Simulation summary

Substitutional magnesium on the hafnium site next to substitutional scandium on the hafnium site (Mg_Hf–Sc_Hf) in m-HfO2 (charge 0, spin 1/2, about C1 symmetry, nucleus: Hf with 7 O at 2.03 to 2.30 Å, 2.3 Å from the atom with the most spin) was studied in HSE06 (remark: the isotropic part lacks core polarization), where its isotropic ¹⁷⁷Hf hyperfine coupling a equals -5.65 MHz and its axial ¹⁷⁷Hf hyperfine coupling b (A∥ = a + 2b) equals 0.66 MHz.